Computed values

tetragonal RuTa2Si2 (P4/mbm, no. 127) by optB88-vdW → volume 15.3 Å^3/atom
monoclinic MoPbBa2O6 (C2/m, no. 12) by LDA → volume 15.5 Å^3/atom
tetragonal CdCaSr4 (P4/mmm, no. 123) by HSE06 → volume 46.9 Å^3/atom
orthorhombic AlCu2Y2 (Cmmm, no. 65) by SevenNet-0 (machine-learned potential) → formation energy -0.36 eV per atom
trigonal Pb3Ge3S2Se4 (P-3m1, no. 164) by PBEsol → volume 23.9 Å^3/atom
Sc4H11F (Cm) by r²SCAN+D3(BJ) → volume 7.6 Å^3/atom
cubic GaAu2Mn (Fm-3m, no. 225) by PBEsol (remark: without LO-TO splitting) → highest Γ-point phonon frequency 172 cm⁻¹
NaCl-type mercury selenide, initial structure: rock salt by optB88-vdW → electronic density of states near the Fermi level (within about 0.2 eV) 0.581 states/eV per atom, Fermi velocity averaged over the Fermi surface 5.776 10⁵ m/s
orthorhombic ordered Ta0.5Nb0.5W3 (Cmmm, no. 65) by r2SCAN → lattice parameter a 6.393 Å, b-axis length 9.035 Å, lattice parameter c 4.520 Å, theoretical density 17.51 g/cm³, average nearest-neighbor distance ⟨dNN⟩ 2.764 Å
monoclinic ZnMg5S2Te4 (Cm, no. 8) by PBEsol → formation energy -0.90 eV per atom
hexagonal platinum monogermanide (P63/mmc, no. 194) by MS2 → electronic density of states near the Fermi level (within about 0.2 eV) 0.416 states/eV per atom
orthorhombic MoLuN3 (Ama2, no. 40) by PET-OMAD-S (machine-learned potential) → bulk modulus 117 GPa